DFT results

PuSi3 (P4/mmm)
functional: DFT (r2SCAN)
net moment: 0.00 μB per atom

AlAuLa (P6̄m2)
functional: MS-PBEl
density of states within about 0.2 eV of the Fermi level: 0.934 states/eV per atom
mean Fermi velocity: 3.426 10⁵ m/s

BiSnAu₂ (P3m1)
functional: SevenNet-l3i5 (machine-learned potential)
bulk modulus: 71 GPa

C4H2N2O4 (P21/c), at 4.5 GPa
functional: hybrid DFT (HSE06)
theoretical band gap: 3.54 eV